HSE06 gives interstitial He (He_{i}) diffusion in cubic yttrium oxide (path: the lowest for long-range travel, charge 0) (remark: not checked against measurements) a lowest principal value of the saddle's elastic dipole less the ground state's orientation average (positive if it expands the crystal) of -0.2 eV, a middle principal value of the saddle's elastic dipole less the ground state's orientation average (positive if it expands the crystal) of 2.0 eV and a highest principal value of the saddle's elastic dipole less the ground state's orientation average (positive if it expands the crystal) of 4.0 eV.
PBEsol predicts that interstitial Sn (Sn_{i}) diffusion in quartz-type germanium dioxide (path: the lowest for long-range travel along one line, charge +2) (remark: not checked against measurements) has a lowest principal value of the saddle's elastic dipole less the ground state's orientation average (positive if it expands the crystal) of -6.4 eV, a middle principal value of the saddle's elastic dipole less the ground state's orientation average (positive if it expands the crystal) of 0.2 eV and a highest principal value of the saddle's elastic dipole less the ground state's orientation average (positive if it expands the crystal) of 5.4 eV.
HSE06 predicts that interstitial Cu (Cu_{i}) diffusion in sinoite (disilicon dinitride oxide) (path: the lowest for long-range travel along one line, charge 0) (remark: the supercell may bias an open shell's anisotropy; not checked against measurements) has a lowest principal value of the saddle's elastic dipole less the ground state's orientation average (positive if it expands the crystal) of -2.0 eV, a middle principal value of the saddle's elastic dipole less the ground state's orientation average (positive if it expands the crystal) of 1.4 eV and a highest principal value of the saddle's elastic dipole less the ground state's orientation average (positive if it expands the crystal) of 3.1 eV.
PBEsol predicts that interstitial Au (Au_{i}) diffusion in cubic scandium oxide (Ia-3) (path: the lowest for long-range travel, charge +1) (remark: a rival form or path lies close; not checked against measurements) has a lowest principal value of the saddle's elastic dipole less the ground state's orientation average (positive if it expands the crystal) of -2.1 eV, a middle principal value of the saddle's elastic dipole less the ground state's orientation average (positive if it expands the crystal) of 8.4 eV and a highest principal value of the saddle's elastic dipole less the ground state's orientation average (positive if it expands the crystal) of 17.1 eV.
HSE06 gives Mn migration by the interstitial mechanism in BN (F-43m) (path: the lowest for long-range travel, charge +2) (remark: a change of spin could lower the barrier; a rival form or path lies close; not checked against measurements) a lowest principal value of the saddle's elastic dipole less the ground state's orientation average (positive if it expands the crystal) of -17.4 eV, a middle principal value of the saddle's elastic dipole less the ground state's orientation average (positive if it expands the crystal) of 8.8 eV and a highest principal value of the saddle's elastic dipole less the ground state's orientation average (positive if it expands the crystal) of 18.7 eV.
r²SCAN gives interstitial Ti (Ti_{i}) diffusion in cubic boron arsenide (F-43m) (path: the lowest for long-range travel, charge +1) (remark: a change of spin could lower the barrier; not checked against measurements) a lowest principal value of the saddle's elastic dipole less the ground state's orientation average (positive if it expands the crystal) of -5.7 eV, a middle principal value of the saddle's elastic dipole less the ground state's orientation average (positive if it expands the crystal) of 9.4 eV and a highest principal value of the saddle's elastic dipole less the ground state's orientation average (positive if it expands the crystal) of 13.8 eV.
r²SCAN predicts that interstitial He (He_{i}) diffusion in aluminum arsenide (AlAs) (path: the lowest for long-range travel, charge 0) (remark: not checked against measurements) has a lowest principal value of the saddle's elastic dipole less the ground state's orientation average (positive if it expands the crystal) of -2.1 eV, a middle principal value of the saddle's elastic dipole less the ground state's orientation average (positive if it expands the crystal) of 3.0 eV and a highest principal value of the saddle's elastic dipole less the ground state's orientation average (positive if it expands the crystal) of 3.0 eV.
r²SCAN gives Pt migration by the interstitial mechanism in zinc-blende GaAs (F-43m) (path: the lowest for long-range travel, charge 0) (remark: this method missed its lab check) a lowest principal value of the saddle's elastic dipole less the ground state's orientation average (positive if it expands the crystal) of -2.9 eV, a middle principal value of the saddle's elastic dipole less the ground state's orientation average (positive if it expands the crystal) of -0.3 eV and a highest principal value of the saddle's elastic dipole less the ground state's orientation average (positive if it expands the crystal) of 1.1 eV.
r²SCAN gives B migration by the interstitial mechanism in ZrSiO4 (I41/amd) (path: the lowest for long-range travel, charge -1) (remark: a rival form or path lies close; not checked against measurements) a lowest principal value of the saddle's elastic dipole less the ground state's orientation average (positive if it expands the crystal) of -17.6 eV, a middle principal value of the saddle's elastic dipole less the ground state's orientation average (positive if it expands the crystal) of -6.3 eV and a highest principal value of the saddle's elastic dipole less the ground state's orientation average (positive if it expands the crystal) of 7.9 eV.
HSE06 predicts that interstitial Pt (Pt_{i}) diffusion in 3C-silicon carbide (F-43m) (path: the lowest for long-range travel, charge +2) (remark: a rival form or path lies close; not checked against measurements) has a lowest principal value of the saddle's elastic dipole less the ground state's orientation average (positive if it expands the crystal) of -33.1 eV, a middle principal value of the saddle's elastic dipole less the ground state's orientation average (positive if it expands the crystal) of 0.2 eV and a highest principal value of the saddle's elastic dipole less the ground state's orientation average (positive if it expands the crystal) of 12.4 eV.
PBEsol gives interstitial He (He_{i}) diffusion in rhombohedral perovskite lanthanum aluminate (path: the lowest for long-range travel, charge 0) (remark: rough, as the host's stress is far from linear; depends on the cell's size; not checked against measurements) a lowest principal value of the saddle's elastic dipole less the ground state's orientation average (positive if it expands the crystal) of -6.8 eV, a middle principal value of the saddle's elastic dipole less the ground state's orientation average (positive if it expands the crystal) of -2.4 eV and a highest principal value of the saddle's elastic dipole less the ground state's orientation average (positive if it expands the crystal) of 15.1 eV.
HSE06 gives Hf migration by the interstitial mechanism in monoclinic ZrO2 (P21/c) (path: the lowest for long-range travel along one line, charge +2) (remark: a rival form or path lies close; not checked against measurements) a lowest principal value of the saddle's elastic dipole less the ground state's orientation average (positive if it expands the crystal) of 0.8 eV, a middle principal value of the saddle's elastic dipole less the ground state's orientation average (positive if it expands the crystal) of 12.3 eV and a highest principal value of the saddle's elastic dipole less the ground state's orientation average (positive if it expands the crystal) of 15.3 eV.
PBEsol gives interstitial vanadium diffusion in cubic diamond (carbon) (path: the lowest for long-range travel, charge +1) (remark: the same calculation in r2SCAN missed its lab check) a lowest principal value of the saddle's elastic dipole less the ground state's orientation average (positive if it expands the crystal) of -43.4 eV, a middle principal value of the saddle's elastic dipole less the ground state's orientation average (positive if it expands the crystal) of 23.8 eV and a highest principal value of the saddle's elastic dipole less the ground state's orientation average (positive if it expands the crystal) of 23.8 eV.
r²SCAN gives Sb migration by the interstitial mechanism in zinc-blende InP (F-43m) (path: the lowest for long-range travel, charge +3) (remark: a rival form or path lies close; this method missed its lab check) a lowest principal value of the saddle's elastic dipole less the ground state's orientation average (positive if it expands the crystal) of -5.0 eV, a middle principal value of the saddle's elastic dipole less the ground state's orientation average (positive if it expands the crystal) of -4.6 eV and a highest principal value of the saddle's elastic dipole less the ground state's orientation average (positive if it expands the crystal) of 6.4 eV.
RPBE gives vacancy-assisted diffusion of substitutional W on Ni sites in nickel (Ni) (path: the lowest for long-range travel) (remark: this method missed its lab check) a lowest principal value of the saddle's elastic dipole less the ground state's orientation average (positive if it expands the crystal) of -5.0 eV, a middle principal value of the saddle's elastic dipole less the ground state's orientation average (positive if it expands the crystal) of -2.2 eV and a highest principal value of the saddle's elastic dipole less the ground state's orientation average (positive if it expands the crystal) of 5.2 eV.
r²SCAN gives vacancy-assisted diffusion of substitutional Ag on Ta sites in theta-tantalum nitride (path: the lowest for long-range travel within one plane) (remark: not checked against measurements) a lowest principal value of the saddle's elastic dipole less the ground state's orientation average (positive if it expands the crystal) of -4.3 eV, a middle principal value of the saddle's elastic dipole less the ground state's orientation average (positive if it expands the crystal) of -1.2 eV and a highest principal value of the saddle's elastic dipole less the ground state's orientation average (positive if it expands the crystal) of 10.1 eV.
PBEsol gives interstitial He (He_{i}) diffusion in gallium phosphide (GaP) (path: the lowest for long-range travel, charge 0) (remark: not checked against measurements) a lowest principal value of the saddle's elastic dipole less the ground state's orientation average (positive if it expands the crystal) of -2.3 eV, a middle principal value of the saddle's elastic dipole less the ground state's orientation average (positive if it expands the crystal) of 3.1 eV and a highest principal value of the saddle's elastic dipole less the ground state's orientation average (positive if it expands the crystal) of 3.1 eV.
PBEsol gives interstitial Ta (Ta_{i}) diffusion in A-type lanthanum oxide (path: the lowest for long-range travel within one plane, charge +2) (remark: a rival form or path lies close; the supercell may bias an open shell's anisotropy; not checked against measurements) a lowest principal value of the saddle's elastic dipole less the ground state's orientation average (positive if it expands the crystal) of 8.5 eV, a middle principal value of the saddle's elastic dipole less the ground state's orientation average (positive if it expands the crystal) of 11.2 eV and a highest principal value of the saddle's elastic dipole less the ground state's orientation average (positive if it expands the crystal) of 14.2 eV.
HSE06 gives interstitial Be (Be_{i}) diffusion in zircon-type hafnium silicate (path: the lowest for long-range travel along one line, charge +2) (remark: not checked against measurements) a lowest principal value of the saddle's elastic dipole less the ground state's orientation average (positive if it expands the crystal) of -3.1 eV, a middle principal value of the saddle's elastic dipole less the ground state's orientation average (positive if it expands the crystal) of 0.9 eV and a highest principal value of the saddle's elastic dipole less the ground state's orientation average (positive if it expands the crystal) of 4.2 eV.
RPBE gives vacancy-assisted diffusion of substitutional Re on Pt sites in platinum (Pt) (path: the lowest for long-range travel) (remark: the same calculation in PBEsol missed its lab check) a lowest principal value of the saddle's elastic dipole less the ground state's orientation average (positive if it expands the crystal) of 0.6 eV, a middle principal value of the saddle's elastic dipole less the ground state's orientation average (positive if it expands the crystal) of 6.4 eV and a highest principal value of the saddle's elastic dipole less the ground state's orientation average (positive if it expands the crystal) of 13.9 eV.
r²SCAN predicts that interstitial Ga (Ga_{i}) diffusion in calcium fluoride (CaF2) (Fm-3m) (path: the lowest for long-range travel, charge +1) (remark: a rival form or path lies close; not checked against measurements) has a lowest principal value of the saddle's elastic dipole less the ground state's orientation average (positive if it expands the crystal) of 0.8 eV, a middle principal value of the saddle's elastic dipole less the ground state's orientation average (positive if it expands the crystal) of 6.7 eV and a highest principal value of the saddle's elastic dipole less the ground state's orientation average (positive if it expands the crystal) of 9.7 eV.
PBEsol predicts that vacancy-assisted diffusion of substitutional Zr on W sites in tungsten (W) (path: the lowest for long-range travel) (remark: this method missed its lab check) has a lowest principal value of the saddle's elastic dipole less the ground state's orientation average (positive if it expands the crystal) of -4.4 eV, a middle principal value of the saddle's elastic dipole less the ground state's orientation average (positive if it expands the crystal) of 3.1 eV and a highest principal value of the saddle's elastic dipole less the ground state's orientation average (positive if it expands the crystal) of 5.0 eV.
r²SCAN gives interstitial Fe (Fe_{i}) diffusion in anatase titanium dioxide (path: the lowest for long-range travel, charge +3) (remark: the supercell may bias an open shell's anisotropy; not checked against measurements) a lowest principal value of the saddle's elastic dipole less the ground state's orientation average (positive if it expands the crystal) of -7.6 eV, a middle principal value of the saddle's elastic dipole less the ground state's orientation average (positive if it expands the crystal) of 1.9 eV and a highest principal value of the saddle's elastic dipole less the ground state's orientation average (positive if it expands the crystal) of 4.4 eV.